| Crystal | Symmetry | System | Method | Remark | Result |
|---|---|---|---|---|---|
| GaNdBaO4 | #19 | - | DFT-r2SCAN | - | rms displacement at 298 K (Ba, a) 0.088 Å; rms displacement at 298 K (Ba, b) 0.086 Å; rms displacement at 298 K (Ba, c) 0.083 Å; rms displacement at 298 K (Nd, a) 0.067 Å; rms displacement at 298 K (Nd, b) 0.070 Å; rms displacement at 298 K (Nd, c) 0.067 Å |
| MnCoBi2O6 | #15 | - | r²SCAN+U | - | rms displacement along one axis at 0 K (Bi) 0.032 Å; rms displacement along one axis at 0 K (Co) 0.040 Å; rms displacement along one axis at 0 K (Mn) 0.035 Å; rms displacement along one axis at 0 K (O) 0.058 Å |
| HfCu2SeS2 | #12 | CB electrons | HSE06 with spin–orbit coupling | - | Seebeck coefficient at 900 K (doping 1e+18 per cm³) -638 μV/K; Seebeck coefficient at 900 K (doping 1e+19 per cm³) -440 μV/K; Seebeck coefficient at 900 K (doping 1e+20 per cm³) -247 μV/K; Seebeck coefficient at 900 K (doping 1e+21 per cm³) -72 μV/K |
| AuAg2PS4 | #42 | - | DFT-r2SCAN | has imaginary modes | electronic permittivity 6.89; refractive index 2.62; birefringence 0.253; reflectance below the gap 0.201; electronic polarisability 28.2 Å³ per formula unit; highest polar longitudinal frequency 595 cm-1 |